r2SCAN gives HoPdIn (P-62m, hexagonal) a mean atoms-in-molecules (AIM) charge on Ho of 1.58 e, a mean atoms-in-molecules (AIM) charge on Pd of -1.37 e and a mean atoms-in-molecules (AIM) charge on In of -0.21 e.
r2SCAN gives NaYW<sub>2</sub>O<sub>8</sub> (I-4, tetragonal) a mean atoms-in-molecules (AIM) charge on Na of 0.90 e, a mean atoms-in-molecules (AIM) charge on Y of 2.35 e, a mean atoms-in-molecules (AIM) charge on W of 3.01 e and a mean atoms-in-molecules (AIM) charge on O of -1.16 e.
r2SCAN gives HfZrAuIn (P4mm, tetragonal) a mean atoms-in-molecules (AIM) charge on Hf of 1.17 e, a mean atoms-in-molecules (AIM) charge on Zr of 1.13 e, a mean atoms-in-molecules (AIM) charge on Au of -1.45 e and a mean atoms-in-molecules (AIM) charge on In of -0.86 e.
r²SCAN+U gives CaCdFeF<sub>6</sub> (P4<sub>2</sub>nm, tetragonal) a mean atoms-in-molecules (AIM) charge on Ca of 1.69 e, a mean atoms-in-molecules (AIM) charge on Cd of 1.51 e, a mean atoms-in-molecules (AIM) charge on Fe of 1.61 e and a mean atoms-in-molecules (AIM) charge on F of -0.80 e.
r2SCAN gives Fe<sub>2</sub>Ge (P-62m, hexagonal) a mean atoms-in-molecules (AIM) charge on Fe of 0.23 e and a mean atoms-in-molecules (AIM) charge on Ge of -0.45 e.
r²SCAN+rVV10 predicts that Si<sub>3</sub>Cl<sub>8</sub> (F-43c, cubic) has a mean atoms-in-molecules (AIM) charge on Si of 2.01 e and a mean atoms-in-molecules (AIM) charge on Cl of -0.75 e.
r2SCAN predicts that Ti3FePd2Al3 (P-62m) has a mean atoms-in-molecules (AIM) charge on Ti of 1.17 e, a mean atoms-in-molecules (AIM) charge on Fe of -1.97 e, a mean atoms-in-molecules (AIM) charge on Pd of -1.98 e and a mean atoms-in-molecules (AIM) charge on Al of 0.81 e.
r2SCAN predicts that La<sub>2</sub>RhZn<sub>6</sub> (P-3m1, trigonal) has a mean atoms-in-molecules (AIM) charge on La of 1.38 e, a mean atoms-in-molecules (AIM) charge on Rh of -1.07 e and a mean atoms-in-molecules (AIM) charge on Zn of -0.28 e.
r2SCAN gives Hf<sub>4</sub>ZnN<sub>2</sub> (Cmcm, orthorhombic) a mean atoms-in-molecules (AIM) charge on Hf of 1.43 e, a mean atoms-in-molecules (AIM) charge on Zn of -1.70 e and a mean atoms-in-molecules (AIM) charge on N of -2.01 e.
r2SCAN predicts that Sr<sub>2</sub>LaPtO<sub>6</sub> (P2<sub>1</sub>/c, monoclinic) has a mean atoms-in-molecules (AIM) charge on Sr of 1.62 e, a mean atoms-in-molecules (AIM) charge on La of 2.07 e, a mean atoms-in-molecules (AIM) charge on Pt of 1.82 e and a mean atoms-in-molecules (AIM) charge on O of -1.19 e.
r²SCAN+rVV10 predicts that C<sub>11</sub>H<sub>11</sub>ClN<sub>2</sub>O<sub>4</sub> (P2<sub>1</sub>, monoclinic) has a mean atoms-in-molecules (AIM) charge on C of 0.46 e, a mean atoms-in-molecules (AIM) charge on H of 0.23 e, a mean atoms-in-molecules (AIM) charge on O of -1.18 e, a mean atoms-in-molecules (AIM) charge on N of -1.33 e and a mean atoms-in-molecules (AIM) charge on Cl of -0.24 e.
r2SCAN predicts that Zr<sub>3</sub>Au<sub>4</sub>Zn<sub>2</sub> (C2/m, monoclinic) has a mean atoms-in-molecules (AIM) charge on Zr of 1.44 e, a mean atoms-in-molecules (AIM) charge on Au of -1.12 e and a mean atoms-in-molecules (AIM) charge on Zn of 0.08 e.